Computed values

Within r²SCAN-D4/SMD//B3LYP-D4, the aqueous cleavage of the Si-O bond of Si(OH)3-OAl(OH)3⁻ (a cluster model of a silicate of Al) by HF with H3O⁺ (3 extra explicit H2O, [preassociated etchant] = 1 M, associative mechanism) (remark: this method missed its lab check; includes the metal's uptake of water; the metal may hold too few waters; forms with a further bridge, which can be much lower, were left out) is found to have a G_rel of the 1st TS (forming Si–F bond, 25 °C, zero at separated reactants) of -4.9 kJ mol⁻¹, a ΔG of the first intermediate (adduct) vs. separated reactants at 25 °C of -12.2 kJ mol⁻¹ and a G(TS2, 2 H transfers) − G(separated reactants) at 25 °C of -15.2 kJ mol⁻¹.

water-induced Si–O bond rupture in a low-κ organosilicate modeled as a Si(CH3)(OH)2-OH cluster in aqueous solution (pure water, 3 explicit water molecules added, via the associative pathway) was studied in ωB97M-V/SMD//B3LYP-D4 (remark: this method missed its lab check; in ωB97M-V/SMD it lies below a neighboring minimum, so is no barrier from that side), where its Gibbs free energy of the first transition state (Si-O bond formation and 2 H transfers) relative to the separated reactants at 25 °C equals 111.9 kJ mol⁻¹ and its free energy at 25 °C of the transition state TS2 for Si–O cleavage with 2-fold H transfer relative to the reactants at infinite separation equals 111.9 kJ mol⁻¹.

Within ωB97M-V/SMD//B3LYP-D4, the aqueous cleavage of the Sn-O bond of Sn(OH)3-OSn(OH)3 (a cluster model of SnO2) by F⁻ (3 further explicit waters, etchant at 1 mol/L, a path on which the metal first binds the new group) (remark: this method missed its lab check; includes the metal's uptake of water; the metal may hold too few waters; forms with a further bridge, which can be much lower, were left out) is found to have a Gibbs free energy of the first transition state (Sn-F bond formation and H transfer) relative to the separated reactants at 25 °C of -65.2 kJ mol⁻¹, a G(intermediate) − G(separated reactants) at 25 °C (bond intact, new non-aqua ligand on the metal) of -121.9 kJ mol⁻¹ and a G_rel(TS2) at 25 °C (Sn–O bond rupture, isolated reactants = 0) of -74.1 kJ mol⁻¹.

the aqueous cleavage of the Si-N bond of Si(SiH3)2(NH2)-NHSiH3 (a cluster model of silicon-rich nitride) by water (helped by H3PO4) (3 further explicit waters, etchant at 1 mol/L, associative path) was studied in ωB97M-V/C-PCM//B3LYP-D4 (remark: this method missed its lab check; no saddle was found, so a constrained structure stands in for it), where its G_rel of the 1st TS (forming Si–O bond, 25 °C, zero at separated reactants) equals 30.8 kJ mol⁻¹ and its Gibbs energy ΔG of transition state 6 (silicon–nitrogen bond cleavage) at 25 °C referenced to the reactants at infinite separation equals 3.3 kJ mol⁻¹.